Simulation summary

## tellurium-I, (0001)-oriented surface, 9.9 Å film
PBE results
mean distance to the nearest neighbour: 2.817 Å
distance between the film's outermost nuclei: 7.118 Å
shortest distance between two atoms: 2.733 Å

## NbFeCoSi in #216
LDA results
remark: doubtful: it includes the strain energy of another functional's geometry
energy of formation: -0.46 eV/atom

## SrCa5 in C2/m, Ba substituting for Sr, 1 in 6
vdW-DF-cx results
density of states within about 0.4 eV of the Fermi level: 1.124 states/eV per atom

## NbSn3S8, atomically thin sheet
PBE results
work function: 5.97 eV

## FeNiO2 in #123
revPBE results
largest spin moment on one atom: 3.573 μB

## antimony sulfide, atomically thin sheet
HSEsol results
theoretical band gap: 1.90 eV

## ordered Sn0.75Ge0.25O2 in #71, neutral germanium on the tin site (Ge_Sn) (site 2 of 2), 24-atom cell
PBE0 results
theoretical widest gap near the Fermi level: 3.158 eV
theoretical gap between filled and empty levels: 3.158 eV

## gallium(II) sulfide, atomically thin sheet
LDA results
electron affinity: 4.24 eV

## rock-salt magnesium oxide, neutral fluorine interstitial (F_i), 54-atom cell
PW91 results
theoretical widest gap near the Fermi level: 2.744 eV
theoretical gap between filled and empty levels: 1.093 eV
experiment: undoped MgO (Fm-3m): band gap 7.6 eV

## BaNaP6 in #8, tantalum on the sodium site (Ta_Na), 1 in 4
LDA results
remark: doubtful: it includes the strain energy of another functional's geometry
substitution energy: 1.75 eV

## CrSi2-type tantalum digermanide, (0001)-oriented surface, 4.5 Å film
PBEsol results
mean distance to the nearest neighbour: 2.630 Å
distance between the film's outermost nuclei: 2.516 Å
shortest distance between two atoms: 2.630 Å

## MnFeIn4O8 in #216
PBE results
remark: not the ground state
net moment: 0.65 μB/atom